rhombohedral Sc3InN4 in #166, +3.6% uniaxial strain along [1-100], other dimensions held by PBEsol => reciprocal of the direction-averaged inverse hole effective mass 0.400 m0
Y4Ga3BN8 in Pm by PBEsol (remark: doubtful) => reciprocal of the direction-averaged inverse hole effective mass 1.886 m0
monoclinic Y6ScInN8 in #10 by PBEsol => reciprocal of the direction-averaged inverse hole effective mass 0.421 m0
cubic SrF2 in #225, +1.6% biaxial strain in the (110) plane by PBEsol (remark: doubtful) => reciprocal of the direction-averaged inverse hole effective mass 2.148 m0
BaSrTi2O6 in Pm, -3% uniaxial strain along [100] by PBE (remark: doubtful) => reciprocal of the direction-averaged inverse hole effective mass 1.323 m0
tetragonal SrPbTi2O6 in #123, +1.5% biaxial strain in the (001) plane by PBE (remark: doubtful) => reciprocal of the direction-averaged inverse hole effective mass 1.691 m0
rhombohedral SnGeSTe in #160, +3.38% shear strain between [1-100] and [0001] by SCAN => reciprocal of the direction-averaged inverse hole effective mass 0.105 m0
monoclinic LiAgF4 in #14, +3% uniaxial strain along [100] by r²SCAN (remark: doubtful) => reciprocal of the direction-averaged inverse hole effective mass 4.779 m0
monoclinic Sn3Ge3N8 in #5, -0.5% uniaxial strain along [100] by r²SCAN => reciprocal of the direction-averaged inverse hole effective mass 1.532 m0, E(ε) − E(0) 0.237 meV/atom, uniaxial stress (tension positive) -0.890 GPa
monoclinic Se3Cl2 in #14, +1.2% uniaxial strain along [100] by r2SCAN+D3(BJ) (remark: doubtful) => reciprocal of the direction-averaged inverse hole effective mass 1.611 m0
trigonal In8Se5S3 in #156 by r2SCAN+D3(BJ) => reciprocal of the direction-averaged inverse hole effective mass 0.272 m0
hexagonal B2NP in #187, at 4.5 GPa by rSCAN => reciprocal of the direction-averaged inverse hole effective mass 0.111 m0
cubic K2SiF6 in #225, +1.6% uniaxial strain along [001], other dimensions held by r2SCAN+D3(BJ) (remark: doubtful) => reciprocal of the direction-averaged inverse hole effective mass 6.697 m0
rhombohedral Ta2Mo2O11 in #166 by LDA+U (remark: doubtful) => reciprocal of the direction-averaged inverse hole effective mass 2.110 m0
orthorhombic Zn5SSe2Te2 in #44, -1.6% uniaxial strain along [100] by PBEsol => reciprocal of the direction-averaged inverse hole effective mass 0.212 m0, E(ε) − E(0) 1.595 meV/atom, uniaxial stress (tension positive) -1.250 GPa
monoclinic Na2NiTiO4 in #10, -0.75% biaxial strain in the (100) plane by PBE (remark: doubtful) => reciprocal of the direction-averaged inverse hole effective mass 1.327 m0